Formula & Space group & Case & Method & Remark & Result \\
\hline
Au₂S (gold(I) sulfide) & Pn-3m, no. 224 & at 3 GPa & SevenNet-0+D3(BJ) (machine-learned potential) & without LO-TO splitting & maximum zone-center phonon frequency (no LO-TO splitting) 415 cm⁻¹ \\
BaZnF₄ (barium zinc fluoride) & Cmc2₁, no. 36 & [100] axis strained uniaxially by +0.5% & HSE06@PBE & - & calculated bandgap 7.14 eV \\